[one-shot HSE06 on r²SCAN+rVV10 orbitals and geometries] free-standing (011) slab of polar orthorhombic (Pca21) ZrO2 with 8 cation layers, polar axis ∥ c, 1×2 cell (76 Å²), F⁻ added on the (+) face and O→F substitution on the (−) face, 1 each per cell (remark: not checked against measurements; it may have no barrier to the lower form; only metastable; the k-mesh can miss a band edge): surface ionization energy at the positive end of the polarization = 8.06 eV, ionization potential of the negatively polarized surface = 7.87 eV, EA (positive polar face) = 2.93 eV, depth of the conduction band minimum below the vacuum level of the negative polar face = 2.73 eV, calculated energy gap (counting any surface states) = 5.14 eV
[DFT (r2SCAN)] wurtzite gallium mononitride (P63mc, no. 186), Er atom occupying a Ga lattice site: nearest-neighbour Er–N distance, charge state 0 = 2.15 angstrom, magnitude of the Er displacement from its lattice site for defect charge 0 = 0.03 angstrom